| formula | system | functional | remark | min. B-Cl bond distance [angstrom] | maximum B–Cl bond length [angstrom] | adsorbate–substrate bond distance d(B–O) [angstrom] | height relative to the topmost heavy atom of the surface before adsorption [angstrom] |
|---|---|---|---|---|---|---|---|
| amorphous SiO2 with 4.1 OH groups/nm² | B atom (bonded to 3 Cl, and to O of the surface) of intact adsorbed BCl3, surface coverage 0.69 nm⁻² | r²SCAN+rVV10 | one small patch, and a learned potential made the glass; the surface is metastable, as it has a lower form | 1.81 | 1.89 | 1.53 | 1.3 |